Computed values

[GGA-PBEsol] Cu diffusion along the Σ7 (0001) twist grain boundary in hcp Ru (remark: the same calculation in r2SCAN missed its lab check): E(substitutional Cu) − E(most stable Cu state there) = 0.00 eV, relative stability of the Cu_Ru–V_Ru pair (energy above the most stable Cu state there) = 2.01 eV
[RPBE] diffusion of Cu in the plane of the coincidence interface of Rh(111) with Si-terminated 3C-SiC(111), near-coincidence 4:3 cell, rotated through 30°, SiC layer under 0.7% and 0.7% in-plane strain (remark: the same calculation in r2SCAN missed its lab check; an idealized interface): E(substitutional Cu) − E(most stable Cu state there) = 0.00 eV, relative stability of the Cu_Rh–V_Rh pair (energy above the most stable Cu state there) = 1.44 eV